{"compound": "Ru growth on Ru(10-11) by thermal ALD, half-cycle A: RuO4, half-cycle B: NH3", "system": "doses: 10 Pa for 2 s then 100 Pa for 10 s, with 5 s purges", "method": "a mean-field microkinetic model on optB88-vdW//rev-vdW-DF2 (worse than guessing on published processes)", "remark": "this model missed its lab check; self-limited growth", "net Ru growth per cycle (300 °C) [atoms/nm²]": 2.0, "net Ru growth per cycle (400 °C) [atoms/nm²]": 3.4}
{"compound": "thermal ALD of RuSi on Ru/Si-terminated CsCl-type RuSi(110) from Ru(acac)3, then SiHCl3, then H2", "system": "doses: 10 Pa for 2 s then 100 Pa for 10 s then 100 Pa for 10 s, with 5 s purges, acac: acetylacetonate", "method": "a mean-field microkinetic model on rev-vdW-DF2 (worse than guessing on published processes)", "remark": "this model missed its lab check; the model has no sink for the precursor's carbon, so any that stays limits growth; some by-products' volatility is assumed; saturation is unsure, as dense layers rebuild the surface; self-limited growth", "net Ru growth per cycle (400 °C) [atoms/nm²]": 0.23, "net Si growth per cycle (400 °C) [atoms/nm²]": 0.28}